Calculated properties

Within ωB97M-V//r²SCAN+rVV10, the reaction InCl* + 2 F* → In vacancy + InF2Cl(g) at a top In atom (originally bonded to 6 F) on InF3(01-12) surface (surface area of 1.17 nm² per cell) (remark: not checked against measurements) is found to have an energy change on desorption of the etch product of 4.55 eV.
inward migration of atomic carbon at the (111) surface of iridium (θ_C = 1.7 atoms/nm², lowest surface minimum → lowest subsurface minimum ≤ 2.15 Å deep) was studied in r²SCAN+rVV10 on rescaled rev-vdW-DF2 geometries, where its zero-point-exclusive overall barrier height equals 1.85 eV.
A copper atom occupying a silicon lattice site (Cu_Si) in quartz (SiO2) [P3_221] (charge 0, spin 3/2, about C2 symmetry, nucleus: O with 2 Si at 1.61 to 1.62 Å, 4.23 Å from the atom with the most spin, mean of 2 alike) was studied in DFT-HSE06, where its ¹⁷O hyperfine coupling (A_xx + A_yy + A_zz)/3 equals -0.42 MHz, its b(¹⁷O) in A∥ = a + 2b equals -2.03 MHz, its C_Q(¹⁷O) equals -5.21 MHz, its quadrupolar asymmetry parameter η_Q equals 0.38, its site spin magnetisation (Voronoi-cell integration) equals 0.032 electrons and its p-orbital spin population in the atom's PAW sphere equals 0.029 electrons.
Within HSE06 (partly with r²SCAN force constants) + T-matrix and Boltzmann transport, an aluminum atom occupying a silicon lattice site (Al_Si) in zinc-blende GeSi (ordered model, q = -1, n_def = 1×10²⁰ cm⁻³, without phonon-carrier scattering) (remark: the same calculation in r2SCAN missed its lab check on dopants that give free carriers; the change in the bonds probably reaches beyond the atoms calculated; the real, disordered material conducts heat much less well) is found to have a LTC at room temperature with the defect modelled solely by its mass difference ΔM of 133 W/m·K and a κ_lat at room temperature with the defect modeled as a pure force-constant perturbation of 98.7 W/m·K.
Within rev-vdW-DF2, MoNF3 adsorbed on Mo/N-terminated β-Mo2N(001) (remark: this method missed its lab check) is found to have a formation energy (reference phases: Mo(s), HF(g), NH3(g), H2(g)) of -4.20 eV.
the reaction AlH2(hfac)* → AlH(hfac)* + H* on Rh(111) (hfac: hexafluoroacetylacetonate) was studied in optB88-vdW//rev-vdW-DF2 (remark: the same calculation in rev-vdW-DF2 missed its lab check; the barrier may be too low, as DFT didn't follow the whole path), where its forward barrier E_a,fwd, referenced to the adsorbed reactant equals 0.04 eV and its saddle-point energy with respect to the gaseous reactant equals -2.95 eV.
Within PBEsol on HSE06 geometries, N on Si's site in diamond cubic Si [Fd-3m] (charge 0, spin 1/2, about C3v symmetry, nucleus: Si with 4 Si at 2.35 Å, 3.73 Å from the atom with the most spin, mean of 3 alike) (remark: the isotropic part lacks core polarization) is found to have an isotropic ²⁹Si hyperfine parameter A_iso of -25.9 MHz and an A_dip(²⁹Si) (A∥ = A_iso + 2A_dip) of -3.69 MHz.
The reaction O-H* + O-AlEt2* → (O)2AlEt* + C2H6 (later ligand exchange; following O-H* + AlEt3 → O-AlEt2* + C2H6; the grafted Al is bonded to one O and one OH of the surface) on hydroxyl-terminated α-Al2O3(0001), 15.3 bridging OH per nm² (A = 1.37 nm² per surface cell) was studied in transition-state theory on rev-vdW-DF2//r²SCAN+rVV10 (remark: r2SCAN+rVV10 missed its lab check on barriers), where its log10 k (k in s⁻¹) at 100 °C equals 5.2, its log10 k (k in s⁻¹) at 200 °C equals 6.9, its log10 k (k in s⁻¹) at 300 °C equals 8.0 and its log10 k (k in s⁻¹) at 400 °C equals 8.8.
Within DFT-HSE06, the aluminum-vacancy pair (Al_Ga–V_Ga) in InGaZnO4 [P2/m] (Ga and Zn ordered in rows, charge -2, spin 1/2, about Cs symmetry, nucleus: O with 1 Al at 1.81 Å and 2 Zn at 1.90 Å, 2.57 Å from the atom with the most spin) is found to have a p-orbital spin population in the atom's PAW sphere of 0.126 electrons.
Within LAK on r²SCAN geometries, an In atom (bonded to 5 O; 3.80 Å from the defect) at interstitial H (charge +1; as a hydroxyl; nearest metals Ga at 2.4 Å, Zn at 2.5 Å, Ga at 3.1 Å, In at 3.2 Å and Zn at 3.7 Å) in amorphous In-Ga-Zn oxide (In:Ga:Zn = 3:2:1) (remark: such values missed their lab check, which had only other elements; a learned potential made the glass) is found to have a ¹¹⁵In quadrupolar coupling constant C_Q of 230 MHz.
the aqueous cleavage of the Si-H bond of SiH-H on an edge of a ten-atom cage cut from silicon and capped with H, as on a (100) face (a cluster model of silicon) by HF2⁻ (3 additional explicit water molecules, 1 M etchant, associative mechanism) was studied in PBE0-D3(BJ)/SMD//B3LYP-D4 (remark: this method missed its lab check; a structure keeps a stray imaginary mode; the vibrations don't confirm a saddle; B3LYP-D4 and ωB97M-V disagree, so the saddle may be misplaced), where its free energy of activation ΔG_act (25 °C, max. rise from reactants or any prior minimum) equals 112.6 kJ mol⁻¹ and its log10(k_Eyring/s⁻¹) per bond at 25 °C with 1 mol/L etchant equals -6.9.
Within DFT-PBEsol, substitutional magnesium (Mg_Mo) in body-centered cubic Mo (remark: this method missed its lab check) is found to have a change in defect formation energy at -1.5% volumetric strain under hydrostatic deformation of 14 meV, a change in defect formation energy at +1.5% volumetric strain under hydrostatic deformation of -22 meV, a ΔE_f at -2% biaxial strain in the (110) plane of 13 meV, a ΔE_f at +2% biaxial strain in the (110) plane of -39 meV, a strain-induced shift in formation energy, uniaxial stress along [100], ε = -1% of 2 meV and a strain-induced shift in formation energy, uniaxial stress along [100], ε = +1% of -10 meV.
A random distribution of interstitial nitrogen in RhAl [Pm-3m] (concentration of 2.8 per 100 host sites, no thermal vibrations, isotropic average) was studied in LDA + Kubo-Greenwood on PBEsol geometries (remark: not checked against measurements), where its residual electrical resistivity equals 81.8 μΩ·cm and its ρ_res/c (c = defect concentration) equals 29 μΩ cm per % of sites.
the Σ27 (552)[1-10] symmetric tilt grain boundary in bcc Ta was studied in DFT-r2SCAN (remark: may depend on the cell's size), where its distance from the center of the largest interstitial hole to the nearest nucleus equals 2.22 Å.
Within r²SCAN+rVV10//rev-vdW-DF2, Al(C2H5)F2 adsorbate on Al-terminated γ-TiAl (110) (remark: the same calculation in rev-vdW-DF2 missed its lab check; the slab's lower magnetic state isn't used) is found to have a ΔE_ads (negative for stable adsorption) of -2.26 eV and a formation energy (reference phases: Al(s), CH4(g), HF(g), H2(g)) of -3.38 eV.
Within r²SCAN-D4//ωB97X-D3(BJ), the gas-phase dissociative electron attachment e⁻ + Al(MeCp)Me2 → Al(MeCp)Me + CH3⁻ (remark: not checked against measurements) is found to have an E_th (thermochemical, 0 K) of 3.15 eV.